First-principles data

Calculations on gaseous FeCl(CO)3 (name: tricarbonylchloroiron) with CCSD(T)//ωB97X-D3(BJ) (remark: not checked against measurements; spin-contaminated) yield an E(neutral) − E(anion) at the anion's equilibrium geometry of 3.09 eV.

Calculations on gaseous SeMe(OSiMe3) (name: methyl(trimethylsiloxo)selenium) with B2GP-PLYP-D3(BJ)//ωB97X-D3(BJ) (remark: not checked against measurements; spin-contaminated) yield an E(neutral) − E(anion) at the anion's equilibrium geometry of 2.93 eV.

With r²SCAN-D4//ωB97X-D3(BJ), we obtain for gaseous CoCp(CO)(NCMe) (name: (acetonitrile)(carbonyl)(cyclopentadienyl)cobalt) (remark: not checked against measurements; another form is lower in this method) a VDE (fragmented anion, loosely held together) of 1.95 eV.

Calculations on gaseous VCl3(NHtBu) (name: (tert-butylamido)trichlorovanadium) with B2GP-PLYP-D3(BJ)//ωB97X-D3(BJ) (remark: not checked against measurements; spin-contaminated; an electronic state is unsure) yield an E(neutral) − E(anion) at the anion's equilibrium geometry of 4.09 eV.

Calculations on gaseous MnCp(CO)2(CNMe) (name: dicarbonyl(cyclopentadienyl)(methyl isocyanide)manganese) with r²SCAN-D4//ωB97X-D3(BJ) (remark: not checked against measurements; the ion is at best metastable) yield an E(neutral) − E(anion) at the anion's equilibrium geometry of 1.16 eV.